{"formula": "IrMo₂", "sg": "I4/mmm", "xc": "LDA", "V/N [Å³/atom]": 15}
{"formula": "AlGa₂N₄Sc", "sg": "Pmm2", "xc": "N12", "lowest Γ-point phonon frequency excluding acoustic modes (imaginary reported as negative) [cm^-1]": 158.5}
{"formula": "AgBaBiSr", "sg": "F4̄3m", "case": "ε_biax = +3% in the (111) plane", "xc": "PET-OMAD-S (machine-learned potential)", "lowest Γ-point phonon frequency excluding acoustic modes (imaginary reported as negative) [cm^-1]": 38.29}
{"formula": "C₅Si₂Ta₂Ti", "sg": "P3m1", "xc": "r²SCAN", "lattice parameter a [Å]": 3.238, "c [Å]": 13.62, "crystal density [g/cm^3]": 7.059, "avg. NN distance rNN [Å]": 1.977}
{"formula": "Cs2Sn2Cl5I", "sg": "Amm2", "case": "-2% biaxial strain in the (001) plane", "xc": "HSE06", "lattice parameter a [Å]": 5.508, "unit cell dimension b [Å]": 11.69, "c [Å]": 11.62, "crystal density [g/cm^3]": 3.583, "avg. NN distance rNN [Å]": 2.885, "shortest Cs–neighbor distance in the first coordination shell [Å]": 3.549}
{"formula": "CaAl2S4", "sg": "I422", "xc": "SG4", "conduction-band effective mass [mₑ]": 0.47}
{"formula": "BiO₆SbZn₂", "sg": "R3̄", "xc": "TM", "remark": "doubtful: it includes the strain energy of another functional's geometry", "ΔHf [eV/atom]": -1.5}
{"formula": "RhPtCuAl", "sg": "Pmmm", "xc": "HSE06", "transverse sound velocity vt of the polycrystalline aggregate [km/s]": 2.617, "Debye temperature (elastic) [K]": 368.4}